Task: estimate the scalar-relativistic Hartree-Fock result for an isolated pair of neutral Ag and Re atoms (lowest electronic state found, spin-unrestricted) (remark: unlike r2SCAN's).
Answer: net number of unpaired electrons at 0.7 Å 4 and net number of unpaired electrons at 0.8 Å 4

Q: What does scalar-relativistic ωB97M-V give for an isolated pair of neutral Ni and Rb atoms (lowest electronic state found, spin-unrestricted) (remark: unlike r2SCAN's)?
A: The net number of unpaired electrons at 0.4 Å is 1.

Task: estimate the scalar-relativistic CCSD(T) result for the isolated neutral F–Ga diatomic system (lowest electronic state found, unrestricted calculation) (remark: unlike r2SCAN's).
Answer: net number of unpaired electrons at 0.8 Å 0.00

Task: estimate the scalar-relativistic PBE0 result for the isolated neutral As–Ba diatomic system (lowest electronic state found, unrestricted calculation) (remark: unlike r2SCAN's).
Answer: net number of unpaired electrons at 0.7 Å 3

Q: What does scalar-relativistic LDA give for an isolated pair of neutral Xe and Lu atoms (lowest electronic state found, spin-unrestricted) (remark: unlike r2SCAN's)?
A: The net number of unpaired electrons at 0.4 Å is 3 and the net number of unpaired electrons at 1.5 Å is 1.

Task: estimate the scalar-relativistic r2SCAN result for the isolated neutral Zr–Pt diatomic system (lowest electronic state found, unrestricted calculation) (remark: spin-contaminated, so the true ground state's may differ).
Answer: net number of unpaired electrons at 0.35 Å 0.00 and net number of unpaired electrons at 0.7 Å 2

Task: estimate the scalar-relativistic PBE0 result for the isolated neutral Cu–Ba diatomic system (lowest electronic state found, unrestricted calculation) (remark: unlike r2SCAN's).
Answer: net number of unpaired electrons at 0.7 Å 1

Task: estimate the scalar-relativistic r2SCAN result for the isolated neutral B–Zn diatomic system (lowest electronic state found, unrestricted calculation).
Answer: net number of unpaired electrons at 0.35 Å 1, net number of unpaired electrons at 0.4 Å 1, net number of unpaired electrons at 0.45 Å 1, net number of unpaired electrons at 0.5 Å 1, net number of unpaired electrons at 0.6 Å 3 and net number of unpaired electrons at 0.7 Å 3

Q: What does scalar-relativistic LDA give for the isolated neutral Ni–Te diatomic system (lowest electronic state found, unrestricted calculation) (remark: unlike r2SCAN's)?
A: The net number of unpaired electrons at 0.35 Å is 2 and the net number of unpaired electrons at 0.4 Å is 0.00.

Task: estimate the scalar-relativistic r2SCAN result for the isolated neutral Ca–Zn diatomic system (lowest electronic state found, unrestricted calculation).
Answer: net number of unpaired electrons at 1.1 Å 2, net number of unpaired electrons at 1.2 Å 2, net number of unpaired electrons at 1.3 Å 2, net number of unpaired electrons at 1.4 Å 2, net number of unpaired electrons at 1.5 Å 2 and net number of unpaired electrons at 1.6 Å 2

Task: estimate the scalar-relativistic Hartree-Fock result for the isolated neutral Ti–V diatomic system (lowest electronic state found, unrestricted calculation) (remark: unlike r2SCAN's).
Answer: net number of unpaired electrons at 1.1 Å 3, net number of unpaired electrons at 1.2 Å 3, net number of unpaired electrons at 1.3 Å 3, net number of unpaired electrons at 1.4 Å 3, net number of unpaired electrons at 1.5 Å 1 and net number of unpaired electrons at 1.6 Å 1

Task: estimate the scalar-relativistic MP2 result for an isolated pair of neutral Pt and Au atoms (lowest electronic state found, spin-unrestricted) (remark: unlike r2SCAN's).
Answer: net number of unpaired electrons at 1.2 Å 5 and net number of unpaired electrons at 1.3 Å 3

Q: What does scalar-relativistic CCSD(T) give for the isolated neutral Zr–In diatomic system (lowest electronic state found, unrestricted calculation) (remark: less sure, as one determinant describes the pair poorly; unlike r2SCAN's)?
A: The net number of unpaired electrons at 2.6 Å is 3.

Task: estimate the scalar-relativistic r2SCAN result for the isolated neutral K–Rh diatomic system (lowest electronic state found, unrestricted calculation).
Answer: net number of unpaired electrons at 2 Å 0.00 and net number of unpaired electrons at 2.2 Å 2

Q: What does scalar-relativistic CCSD(T) give for the isolated neutral Rh–Hg diatomic system (lowest electronic state found, unrestricted calculation) (remark: unlike r2SCAN's)?
A: The net number of unpaired electrons at 1.2 Å is 5 and the net number of unpaired electrons at 2.6 Å is 1.

Q: What does scalar-relativistic r2SCAN give for the isolated neutral He–Ta diatomic system (lowest electronic state found, unrestricted calculation)?
A: The net number of unpaired electrons at 1.4 Å is 3, the net number of unpaired electrons at 1.5 Å is 3, the net number of unpaired electrons at 1.6 Å is 5, the net number of unpaired electrons at 1.8 Å is 5, the net number of unpaired electrons at 2 Å is 3 and the net number of unpaired electrons at 2.2 Å is 3.

Task: estimate the scalar-relativistic r2SCAN result for an isolated pair of neutral Cl and Lu atoms (lowest electronic state found, spin-unrestricted) (remark: spin-contaminated, so the true ground state's may differ).
Answer: net number of unpaired electrons at 1 Å 0.00 and net number of unpaired electrons at 1.1 Å 2

Q: What does scalar-relativistic r2SCAN give for the isolated neutral Be–Mg diatomic system (lowest electronic state found, unrestricted calculation)?
A: The net number of unpaired electrons at 0.05 Å is 2, the net number of unpaired electrons at 0.07 Å is 2, the net number of unpaired electrons at 0.1 Å is 2, the net number of unpaired electrons at 0.125 Å is 2, the net number of unpaired electrons at 0.15 Å is 2 and the net number of unpaired electrons at 0.2 Å is 2.

Q: What does scalar-relativistic r2SCAN give for the isolated neutral Mo–Rh diatomic system (lowest electronic state found, unrestricted calculation)?
A: The net number of unpaired electrons at 0.9 Å is 3, the net number of unpaired electrons at 1 Å is 3, the net number of unpaired electrons at 1.1 Å is 3, the net number of unpaired electrons at 1.2 Å is 3, the net number of unpaired electrons at 1.3 Å is 3 and the net number of unpaired electrons at 1.4 Å is 3.

Task: estimate the scalar-relativistic r2SCAN result for an isolated pair of neutral B and Tl atoms (lowest electronic state found, spin-unrestricted).
Answer: net number of unpaired electrons at 1.8 Å 2 and net number of unpaired electrons at 2 Å 2

Q: What does scalar-relativistic MP2 give for the isolated neutral Mn–Co diatomic system (lowest electronic state found, unrestricted calculation) (remark: unlike r2SCAN's)?
A: The net number of unpaired electrons at 0.25 Å is 2, the net number of unpaired electrons at 0.35 Å is 0.00, the net number of unpaired electrons at 0.9 Å is 4, the net number of unpaired electrons at 1.2 Å is 0.00, the net number of unpaired electrons at 1.3 Å is 0.00 and the net number of unpaired electrons at 2 Å is 8.

Task: estimate the scalar-relativistic r2SCAN result for the isolated neutral O–S diatomic system (lowest electronic state found, unrestricted calculation).
Answer: net number of unpaired electrons at 0.1 Å 2, net number of unpaired electrons at 0.125 Å 0.00, net number of unpaired electrons at 0.15 Å 0.00, net number of unpaired electrons at 0.2 Å 0.00, net number of unpaired electrons at 0.25 Å 0.00 and net number of unpaired electrons at 0.3 Å 0.00

Task: estimate the scalar-relativistic Hartree-Fock result for the isolated neutral Mg–Au diatomic system (lowest electronic state found, unrestricted calculation) (remark: unlike r2SCAN's).
Answer: net number of unpaired electrons at 0.25 Å 3 and net number of unpaired electrons at 0.4 Å 3

Q: What does scalar-relativistic r2SCAN give for the isolated neutral Cu–Bi diatomic system (lowest electronic state found, unrestricted calculation)?
A: The net number of unpaired electrons at 1.6 Å is 2, the net number of unpaired electrons at 1.8 Å is 2, the net number of unpaired electrons at 2 Å is 2 and the net number of unpaired electrons at 2.2 Å is 2.

Q: What does scalar-relativistic r2SCAN give for the isolated neutral Be–Cr diatomic system (lowest electronic state found, unrestricted calculation) (remark: spin-contaminated, so the true ground state's may differ)?
A: The net number of unpaired electrons at 0.125 Å is 0.00, the net number of unpaired electrons at 0.15 Å is 0.00, the net number of unpaired electrons at 0.2 Å is 0.00, the net number of unpaired electrons at 0.25 Å is 0.00, the net number of unpaired electrons at 0.3 Å is 0.00 and the net number of unpaired electrons at 0.4 Å is 0.00.

Task: estimate the scalar-relativistic r2SCAN result for the isolated neutral Ba–Re diatomic system (lowest electronic state found, unrestricted calculation).
Answer: net number of unpaired electrons at 0.4 Å 1, net number of unpaired electrons at 0.45 Å 1, net number of unpaired electrons at 0.5 Å 1, net number of unpaired electrons at 0.6 Å 1, net number of unpaired electrons at 0.8 Å 1 and net number of unpaired electrons at 0.9 Å 1

Q: What does scalar-relativistic r2SCAN give for an isolated pair of neutral He and Na atoms (lowest electronic state found, spin-unrestricted)?
A: The net number of unpaired electrons at 1.2 Å is 1, the net number of unpaired electrons at 1.3 Å is 1, the net number of unpaired electrons at 1.4 Å is 1, the net number of unpaired electrons at 1.5 Å is 1, the net number of unpaired electrons at 1.6 Å is 1 and the net number of unpaired electrons at 1.8 Å is 1.

Task: estimate the scalar-relativistic ωB97M-V result for an isolated pair of neutral Nb and Cs atoms (lowest electronic state found, spin-unrestricted) (remark: unlike r2SCAN's).
Answer: net number of unpaired electrons at 2.2 Å 4, net number of unpaired electrons at 2.4 Å 4 and net number of unpaired electrons at 2.8 Å 4

Task: estimate the scalar-relativistic r2SCAN result for the isolated neutral Te–Tl diatomic system (lowest electronic state found, unrestricted calculation).
Answer: net number of unpaired electrons at 1 Å 1, net number of unpaired electrons at 1.1 Å 1, net number of unpaired electrons at 1.2 Å 1, net number of unpaired electrons at 1.3 Å 1, net number of unpaired electrons at 1.4 Å 1 and net number of unpaired electrons at 1.5 Å 1

Q: What does scalar-relativistic r2SCAN give for an isolated pair of neutral V and Kr atoms (lowest electronic state found, spin-unrestricted)?
A: The net number of unpaired electrons at 2 Å is 5, the net number of unpaired electrons at 2.2 Å is 5, the net number of unpaired electrons at 2.4 Å is 5, the net number of unpaired electrons at 2.6 Å is 5, the net number of unpaired electrons at 2.8 Å is 5 and the net number of unpaired electrons at 3 Å is 5.

Q: What does scalar-relativistic r2SCAN give for the isolated neutral Se–Pb diatomic system (lowest electronic state found, unrestricted calculation)?
A: The net number of unpaired electrons at 0.9 Å is 0.00, the net number of unpaired electrons at 1 Å is 0.00, the net number of unpaired electrons at 1.1 Å is 0.00, the net number of unpaired electrons at 1.2 Å is 0.00, the net number of unpaired electrons at 1.3 Å is 0.00 and the net number of unpaired electrons at 1.4 Å is 0.00.

Task: estimate the scalar-relativistic Hartree-Fock result for the isolated neutral Sr–Tl diatomic system (lowest electronic state found, unrestricted calculation) (remark: unlike r2SCAN's).
Answer: net number of unpaired electrons at 0.4 Å 5, net number of unpaired electrons at 0.6 Å 3, net number of unpaired electrons at 1.2 Å 3, net number of unpaired electrons at 1.3 Å 3 and net number of unpaired electrons at 1.4 Å 3